| compound | symmetry | system | method | result |
|---|---|---|---|---|
| LaNb$_3$O$_9$ | P$\bar{3}$c1, No. 165 | - | r²SCAN | net magnetization 0.00 μ_B/atom |
| Ca$_4$Ga$_6$O$_{12}$(O$_2$) | Cmc2$_1$, No. 36 | - | r²SCAN | hole self-trapping energy 1.61 eV; separation between the STH level and the top of the valence band 3.12 eV; depth of the self-trapped hole level on O 3.12 eV |
| MgZn$_5$O$_6$ | C2/m, No. 12 | - | r²SCAN | compression modulus 188 GPa |
| Ba$_2$Sc$_8$In$_2$Si$_2$O$_3$ | I4/mmm, No. 139 | - | r²SCAN | shear modulus G 40 GPa; Young's modulus (Y) 97 GPa |
| RuTaO$_4$ | I4$_1$md, No. 109 | bands: r2scan, kelvin: 600 | r2SCAN+DMFT on the frontier bands at 600 K, paramagnetic | long-time local moment m$_z$ (frontier-band DMFT, PM phase) 0.9 Bohr magnetons |
| Mo$_5$PtGe$_2$ | I4/mcm, No. 140 | - | r²SCAN | volume 15.3 Å3/atom |
| BaNi$_9$Al$_{10}$ | P3m1, No. 156 | - | r²SCAN | volume 14.2 Å3/atom |
| PbCdBr$_4$ | P2$_1$2$_1$2$_1$, No. 19 | - | r2SCAN+rVV10 | ΔH$_f$ -0.99 eV atom⁻¹ |
| Pt$_5$Te$_7$ | P3m1, No. 156 | - | r2SCAN+D4 | mass density 9.89 g/cm^3; energy above the convex hull of competing phases 218 meV atom⁻¹; DOS at the Fermi level 0.50 per eV per atom |
| Mg$_3$NiO$_4$ | Pm$\bar{3}$m, No. 221 | neutral O-site vacancy (V$_{\mathrm{O}}$) | r2SCAN+U with the RPA's correction | RPA-corrected oxygen vacancy formation energy 5.75 eV |
| NiIrSi | F$\bar{4}$3m, No. 216 | - | r²SCAN | mass density 11.49 g/cm^3; energy above the convex hull of competing phases -10 meV atom⁻¹; cohesive energy of the solid 6.06 eV atom⁻¹; DOS at the Fermi level 0.39 per eV per atom |
| TiTaMo$_4$ | P4/mmm, No. 123 | (103) slab | r²SCAN | surface energy per unit area 2.83 J/m² |
| L12 MgAl$_3$ | - | (110) slab | r²SCAN | surface energy per unit area 0.97 J/m² |
| Co$_4$NbTe$_4$ | I4/m, No. 87 | - | a learned potential, on slabs that it relaxed and DFT didn't | weighted surface energy ⟨γ⟩ from the Wulff construction (slabs optimised with an ML potential, not with DFT) 0.51 J/m²; surface area share of the dominant form in the equilibrium morphology (slabs relaxed by ML potential, not DFT) 69 %; flatness of the Wulff polyhedron based on surface slabs relaxed only with a machine-learned force field 1; elongation of the Wulff construction from slabs optimized with a machine learning interatomic potential but not with DFT 2.36; Wulff particle sphericity Ψ (surface slabs relaxed by a machine-learning force field, not DFT) 0.82 |
| Sc$_9$Sn$_2$N$_8$ | P$\bar{3}$m1, No. 164 | - | r²SCAN | mass density 4.95 g/cm^3; energy above the convex hull of competing phases 31 meV atom⁻¹; cohesive energy of the solid 6.15 eV atom⁻¹; DOS at the Fermi level 0.21 per eV per atom |
| TaReO$_6$ | Cmme, No. 67 | - | HSE06 | computed E$_g$^dir 2.96 eV |